{"compound": "a-SiO2 with a surface OH coverage of 4.1 per nm²", "system": "tricarbonyl(trimethylenemethane)ruthenium adsorbed on a full inhibitor layer of methanesulfonic acid (bound by MeSO3H + OH* → CH3SO3* + H2O; 3.4 per nm²), supercell area of 1.45 nm²", "method": "ωB97M-V//r²SCAN+rVV10", "remark": "not checked against measurements; one patch of a glass that a learned potential made; the slab has a lower form", "molecular ΔE_ads (negative for binding) [eV]": -0.72}
{"compound": "amorphous Si3N4 with 4.3 NH2 and 4.3 NH per 100 Å² of surface", "system": "bis(ethylcyclopentadienyl)ruthenium adsorbed on a full inhibitor layer of 1,2,4-triazole (bound by triazole + NH2* → C2H2N3* + NH3; 3.4 per nm²), less one molecule per cell,, supercell area of 1.16 nm²", "method": "optB88-vdW//r²SCAN+rVV10", "remark": "not checked against measurements; one patch of a glass that a learned potential made; the slab has a lower form", "molecular ΔE_ads (negative for binding) [eV]": -1.36}